Computed values

Q: What does DFT (r2SCAN) give for intermetallic Ti3MoAl8 (space group Imm2) (+3% biaxial strain in the (001) plane, other dimensions held)?
A: The DOS within ~0.4 eV of E_F is 0.556 states/eV per atom, the energy difference ΔE with respect to the unstrained lattice is 23.13 meV per atom and the average in-plane stress (tensile positive) is 7.665 GPa.

Task: estimate the PET-OMat-S (machine-learned potential) result for PdNiGeSi (space group Pmc2_1) (+2.4% uniaxial strain along [100]).
Answer: atomic volume 14.4 A^3/atom